DFT results

According to r²SCAN+U, triclinic Mn7SnP12O48 (P1) has an electronic DOS at the Fermi energy of 0.30 per eV per atom.
According to r2SCAN, tetragonal SrAu4 intermetallic (I4/mmm) has an electronic DOS at the Fermi energy of 0.26 per eV per atom.